Compound  Symmetry  Functional  Result
Ta2SnTe6  #12  r2SCAN+rVV10  mean Ta–neighbor distance (6 nearest neighbors) 2.807 Å
Ta2SnO6  #12  hybrid DFT (HSE06)  mean Ta–neighbor distance (6 nearest neighbors) 2.014 Å
TaNbSnTe6  #8  r2SCAN+rVV10  mean Ta–neighbor distance (6 nearest neighbors) 2.805 Å; mean Nb–neighbor distance (6 nearest neighbors) 2.817 Å